crystal; theory; remark; result
F-43m GaP(110) on I-42d AgInTe2(110); r2SCAN+rVV10; -; "W_sep 0.55 J/m2; shortest interfacial contact distance 2.47 Å; interface dipole potential 0.42 eV"
diamond-structured C(111)/Rh(001) interface; r2SCAN+rVV10; -; interfacial distance 1.96 Å
ferroelectric orthorhombic ZrO2(100) covered by cubic C(100); r2SCAN+rVV10; -; "W_sep 2.82 J/m2; shortest interfacial contact distance 1.43 Å; interface dipole potential 1.55 eV"
Ga0.5Y0.5O1.29N0.14 on GaN; r²SCAN; a learned potential made the glass; "insulator density 4.989 g/cm3; ε_inf (insulator) 3.763"
L10 MnPt(110) covered by rhombohedral HgIn(10-14); r2SCAN+rVV10; -; "W_sep 2.41 J/m2; shortest interfacial contact distance 2.75 Å; contact potential difference Φ(HgIn) − Φ(MnPt) -0.38 eV"
cubic GaP(110) grown on tetragonal InGaP2(112) [zincblende (110)]; r2SCAN+rVV10 with HSE06 band edges; not checked against measurements; "valence band discontinuity ΔEv (positive if higher in GaP) -0.17 eV; conduction band discontinuity ΔEc (positive if higher in GaP) 0.26 eV"
LaGa2 on top of AlN(0001); r²SCAN; -; interface energy E_int 1.71 J/m2
Nb3Cl8 (2L); r2SCAN+rVV10; this method failed a lab check: normal stiffness; interlayer normal stiffness 54.3 GPa/nm